At the GGA-PBEsol level, the band of the O-H stretch of OH bonded to Hf and Si (one mode per cell) at the reacting site after the step O-HfBr3* + H2O → O-HfBr2(OH)* + HBr (earlier: HfBr4 binds at O-H and loses Br as HBr) on α-cristobalite SiO<sub>2</sub>(101) with a single-silanol density of 4.9 nm⁻² (cell area 1.6 nm²) (remark: not checked against measurements; the product may have lower forms) shows an infrared intensity (per cell, field normal to the surface) of 24 km/mol.